First-principles data

Mg2CdS2Se (Cmc21)
functional: HISS
calculated band gap: 3.87 eV

orthorhombic Ag₅SbS₄ (Cmc2₁), substitutional Cd impurity at the Sb site (CdSb), site fraction 1/4
functional: PET-OMAD-S (machine-learned potential)
substitution energy: 0.40 eV